{"formula": "RbBe4As3", "sg": "C2/m, monoclinic", "xc": "HLE17", "calculated E_g [eV]": 1.04}
{"formula": "(11-20)-oriented GaB2P2Sb surface", "sg": "P3m1, trigonal", "case": "3.6 Å thick", "xc": "LDA", "calculated E_g [eV]": 1.27}
{"formula": "Ta2Nb5V5", "sg": "P2/m", "xc": "rev-vdW-DF2", "calculated E_g [eV]": 0.00}
{"formula": "(010)-oriented SrZn2Sn2 surface", "sg": "P2_1/m, monoclinic", "case": "9.0 Å thick", "xc": "r2SCAN", "calculated E_g [eV]": 0.00}
{"formula": "(11-20)-oriented RhPd surface", "sg": "P3m1, trigonal", "case": "6.8 Å thick", "xc": "r2SCAN+SOC", "calculated E_g [eV]": 0.00}
{"formula": "GaAlSe3", "sg": "C2/m, monoclinic", "case": "2D form, 1-layer-thick film", "xc": "HSE06+D3(BJ)", "calculated E_g [eV]": 2.72}
{"formula": "Cs2PbCl2Br2", "sg": "I4/mmm", "case": "(100) surface, 14.0 Å film", "xc": "vdW-DF3-opt1", "calculated E_g [eV]": 2.67}
{"formula": "manganese orthogermanate", "case": "(010) slab, around 14 Å in thickness", "xc": "PBEsol", "remark": "not the ground state", "calculated E_g [eV]": 0.00}